Computed values

Crystal; Space group; Case; Theory; Result
trigonal SnIrGe₃; P3₁21; -; r²SCAN; "crystallographic density Dx 9.36 g/cm³; decomposition energy ΔEd (compound minus competing phases) 99 meV atom⁻¹; cohesive energy 4.47 eV/atom; D(EF) 0.29 per eV per atom"
hexagonal ZnCu₄Ni; P-6; -; r²SCAN; "crystallographic density Dx 9.10 g/cm³; decomposition energy ΔEd (compound minus competing phases) 38 meV atom⁻¹; cohesive energy 3.66 eV/atom; D(EF) 0.40 per eV per atom"
tetragonal SnCaRb₂O₄; I-4; -; r2SCAN+rVV10; "crystallographic density Dx 4.11 g/cm³; decomposition energy ΔEd (compound minus competing phases) 83 meV atom⁻¹; cohesive energy 4.42 eV/atom"
triclinic RuNi₁₁P₄; P1; spin-paired calculation; r²SCAN; "crystallographic density Dx 8.29 g/cm³; cohesive energy 4.85 eV/atom; D(EF) 0.596 per eV per atom"
monoclinic CuGe₂As₃; Cc; -; r²SCAN; "crystallographic density Dx 5.46 g/cm³; decomposition energy ΔEd (compound minus competing phases) -12 meV atom⁻¹; cohesive energy 3.44 eV/atom; D(EF) 0.03 per eV per atom"
Ba2SrTi2O7; R-3m; -; r²SCAN; "crystallographic density Dx 5.13 g/cm³; decomposition energy ΔEd (compound minus competing phases) 75 meV atom⁻¹; cohesive energy 6.21 eV/atom"
BiCo2SbS2; P21; -; r2SCAN+rVV10; "crystallographic density Dx 8.39 g/cm³; decomposition energy ΔEd (compound minus competing phases) 72 meV atom⁻¹; cohesive energy 3.85 eV/atom"
BaLaBeO3F; C2/m; -; r2SCAN+rVV10; "crystallographic density Dx 5.97 g/cm³; cohesive energy 6.15 eV/atom"
triclinic V₂Be₂O₇; P-1; -; r2SCAN+rVV10; "crystallographic density Dx 3.79 g/cm³; decomposition energy ΔEd (compound minus competing phases) 76 meV atom⁻¹; cohesive energy 6.04 eV/atom"
CdAl4O7; C2/c; -; r²SCAN; "crystallographic density Dx 3.78 g/cm³; decomposition energy ΔEd (compound minus competing phases) 20 meV atom⁻¹; cohesive energy 5.89 eV/atom"
tetragonal Sc₅SiS₄; I4/m; -; r²SCAN; "crystallographic density Dx 3.46 g/cm³; decomposition energy ΔEd (compound minus competing phases) 2 meV atom⁻¹; cohesive energy 5.54 eV/atom; D(EF) 0.40 per eV per atom"
CsLaTi2O6; Pm-3m; -; r2SCAN+rVV10; "crystallographic density Dx 6.16 g/cm³; decomposition energy ΔEd (compound minus competing phases) 107 meV atom⁻¹; cohesive energy 6.45 eV/atom"